Simulation summary

crystal; system; theory; remark; increase in s-electron count within the atomic sphere relative to the same atom without the defect
a-InGaZnO (In:Ga:Zn = 2:1:2); "In atom (with a share of the trapped electrons; neighbours O at 2.13, 2.13, 2.27, 2.48 and 2.59 Å; nearest metal Zn at 2.86 Å; 4.5 Å from the defect) at interstitial H (charge -1; as a hydroxyl; nearest metals Zn at 2.4 Å, Ga at 2.5 Å, Ga at 2.6 Å, In at 2.8 Å and Ga at 2.8 Å)"; DFT (r2SCAN); "a learned potential made the glass; the structure isn't a minimum in HSE06; it may ionize in a larger cell; metals trap two of the electrons, and in HSE06 such forms are almost never as stable as charge +1; includes a lasting rearrangement of the glass"; 0.12
amorphous Ga-Zn oxide (Ga:Zn = 2:1); "Ga atom (with a share of the trapped electrons; neighbours O at 1.88, 1.89 and 1.92 Å; nearest metal Ga at 2.59 Å; 1.58 Å from the defect) at an O vacancy (charge 0; the missing O was bonded to 2 Ga and 2 Zn; nearest metals Ga at 1.4 Å, Ga at 1.6 Å, Zn at 2.1 Å, Zn at 2.6 Å and Ga at 3.4 Å)"; DFT (r2SCAN); a learned potential made the glass; 0.08